Simulation summary

At the HSE06 on r²SCAN geometries level, a metal with a share of the trapped electrons at interstitial H (charge -1; with two electrons trapped on metals) in amorphous InGaZnO₄ quenched at 3 K/ps (remark: such values missed their lab check; a learned potential made the glass; some sites may ionize in a larger cell; most sites include a lasting rearrangement of the glass; most sites are probably less stable than at charge +1) shows a zinc-67 quadrupolar coupling magnitude C_Q averaged across 5 sites where the atom is zinc of 25.4 MHz, a smallest absolute ⁶⁷Zn quadrupole coupling constant C_Q among 5 sites occupied by Zn of 8.5 MHz, an unsigned ⁶⁷Zn QCC (C_Q), max. over 5 Zn sites of 48.2 MHz, a 1σ scatter of absolute ⁶⁷Zn C_Q values over 5 sites occupied by Zn of 14.5 MHz, a mean absolute ⁷¹Ga NQCC (C_Q) across 10 sites where that atom is Ga of 20.9 MHz and a minimum absolute ⁷¹Ga quadrupolar coupling constant C_Q among 10 sites where that atom is Ga of 7.9 MHz.